We ran r²SCAN with semicore states on an O atom (bonded to 1 In, 1 Ga and 1 Zn at 1.84 to 2.14 Å) in amorphous In-Ga-Zn oxide (In:Ga:Zn = 2:1:1) (defect-free, quenched sample 3) (remark: such values missed their lab check; a learned potential made the glass) and found that its quadrupole coupling C_Q of ¹⁷O is -3.48 MHz. We ran GGA-PBEsol on amorphous Mo80P20 (melt-quenched) (remark: a learned potential made the glass) and found that its density of states at the Fermi level is 0.75 states/(eV atom). When an In atom (bonded to 6 O at 2.08 to 2.27 Å) in amorphous In-Ga-Zn-O (In:Ga:Zn = 1:3:6) (quenched structure 2, no defects) is calculated with LAK on r²SCAN geometries (remark: such values missed their lab check, which had only other elements; a learned potential made the glass), the quadrupole coupling C_Q of ¹¹⁵In is -197 MHz. We ran r²SCAN + T-matrix and Boltzmann transport on an Ir substitutional in carbon (C) (space group Fd3̄m) (+1 charge state, 1 × 10²⁰ defects per cm³, at 300 K within the relaxation time approximation, excluding scattering by free carriers) (remark: this method missed its lab check on dopants that give free carriers) and found that its phonon frequency (below which 50% of the heat is carried) is 14 THz and its phonon mean free path (below which 50% of the heat is carried) is 140 nm.